DFT results

| crystal | space group | system | theory | remark | ⁷³Ge Fermi contact hyperfine interaction [MHz] | ⁷³Ge dipolar hyperfine constant T (A∥ = a_iso + 2T) [MHz] |
|---|---|---|---|---|---|---|
| diamond-cubic Ge | Fd-3m | Ru on Ge's site, at the measured lattice, charge -1, spin 1/2, about C3v symmetry, nucleus: Ge with 4 Ge at 2.45 Å, 4.08 Å from the atom with the most spin, mean of 3 alike | r2SCAN on HSE06 geometries | sensitive to the k-mesh; rough, as it's sensitive to the k-mesh; the isotropic part lacks core polarization | -43.4 | -1.36 |